CuAu-ordered AlInAs2 (space group P-4m2), -0.8% uniaxial strain along [110] by PET-OMAD-S (machine-learned potential) => lowest optical phonon at the zone centre (negative if imaginary) 60.75 cm⁻¹
hexagonal ordered W$_{0.5}$Mo$_{0.5}$S$_{2}$ (space group P-6m2), +1% axial strain in the [0001] direction by PET-OMAD-S+D3(BJ) (machine-learned potential) => lowest optical phonon at the zone centre (negative if imaginary) 35.33 cm⁻¹